DFT results

We ran r2SCAN+D3(BJ) on a sheet of Bi2OS2 [P4/nmm] (2 layers) and found that its ionization potential (IP) is 5.14 eV.
We ran PBE on the (010) surface of Ta2O5 [Cmmm] (19.7 Å film) and found that its ionization potential (IP) is 5.61 eV.
When the (010) surface of SiGe [Ama2] (11.1 Å film, hydrogen-capped) is calculated with PBEsol, the ionization potential (IP) is 4.75 eV.
We ran HSE06@PBE on the (110) surface of rock-salt LiCl [Fm-3m] (16.1 Å film) and found that its ionization potential (IP) is 7.67 eV.
We ran WC on the (110) face of chalcopyrite magnesium silicon arsenide [No. 122] (10.5 Å thick film) and found that its ionization potential (IP) is 5.09 eV.
We ran r2SCAN on the (11-20) face of trigonal ScInCu2O4 [No. 164] (4.9 Å thick film) and found that its ionization potential (IP) is 4.30 eV.
When the (100) face of monoclinic NbCuO3 [No. 12] (5.1 Å thick film) is calculated with AM05, the ionization potential (IP) is 6.19 eV.
When the (010) surface of Al2B2As3Sb [Cm] (9.3 Å film) is calculated with HSE06, the ionization potential (IP) is 5.26 eV.
We ran rev-vdW-DF2 on the (100) face of tetragonal HgAg2SiTe4 [No. 121] (9.4 Å thick film) and found that its ionization potential (IP) is 5.19 eV.
We ran r2SCAN+D3(BJ)-ATM on an ultrathin sheet of rhombohedral Pt3Se4S2 [No. 146] (1-layer) (remark: doubtful) and found that its ionization potential (IP) is 5.96 eV.
We ran r2SCAN+rVV10 on an ultrathin sheet of monoclinic BiSbS3 [No. 12] (2L) and found that its ionization potential (IP) is 5.95 eV.
We ran PBE on the (11-20) surface of CuPt-ordered GaAlAs2 [R3m] (8.0 Å film) and found that its ionization potential (IP) is 5.16 eV.